formula & space group & theory & energy of mixing from MoWB4 and ReMoB4 in the R3m structure [meV/atom] \\
\hline
ReMo₂WB₈ & Pm & RPA@r²SCAN & -3.295 \\